DFT (LDA) predicts that MoTiTe4 in P-6m2 (remark: doubtful: it includes the strain energy of another functional's geometry) has a formation energy from the elements of -0.4 eV per atom.
OFR2 gives In6SiSr2 in P-3m1 (remark: doubtful: it includes the strain energy of another functional's geometry) a formation energy from the elements of -0.3 eV per atom.
hybrid DFT (HSE06) gives BaCa2Pb in Cmcm a formation energy from the elements of -0.5 eV per atom.
DFT (LDA) predicts that F6HgMn in C2/m (remark: doubtful: it includes the strain energy of another functional's geometry) has a formation energy from the elements of -2.1 eV per atom.